| Compound | Symmetry | System | Theory | WF [eV] |
|---|---|---|---|---|
| tetragonal Hf4CN(110) slab | I41md | 10.7 Å film | vdW-DF2 | 3.8 |
| HfZrSn | Pnma | (100) surface, 11.7 Å film | GGA-PBEsol | 3.8 |
| tetragonal In4MgSr5(110) slab | P4/mmm | 8.6 Å film | r²SCAN | 3.2 |
| RhAl3 | P63/mmc | (11-20) surface, 10.6 Å film | r²SCAN | 4.6 |